First-principles data

orthorhombic Sn3SbO8 (space group Immm, No. 71) / r2SCAN, for the best-conducting or the mean polarisation / photon energy at which the interband ε2 reaches 1 for the best-conducting or the mean polarization: 1.40 eV / lowest plasmon energy ħω_p (highest-conductivity or averaged polarization): 1.80 eV
trigonal Ba6Sr4Mg2Ga2OsTa2W3O30 (space group P3m1, No. 156) / r2SCAN+U / formation enthalpy: -2.88 eV per atom
SmHgW2O8 (space group P21/c) / hybrid DFT (HSE06) (remark: 4f levels left out) / calculated bandgap: 3.89 eV
monoclinic ordered Ge0.5Si0.5As (space group Cm, No. 8), carriers: holes / HSE06 with spin-orbit coupling where it matters, at 300 K / density of states effective mass of holes calculated with the HSE06 hybrid functional: 1.66 mₑ
LiAl3GeSb2 (space group P3m1) / DFT (r2SCAN) / energy relative to competing phases: 20 meV atom⁻¹
cubic MgScTi6N8 (space group Fm-3m, No. 225) / DFT (r2SCAN) / volume: 9.7 Å³/atom
rhombohedral Sc3SiB5 (space group R32, No. 155) / isotropic Eliashberg theory in r2SCAN / isotropic Eliashberg Tc (r2SCAN): 0.0 K
Li2ScZr4Se8 (space group C2/m) / DFT (r2SCAN) / net magnetization: 0.00 μB/atom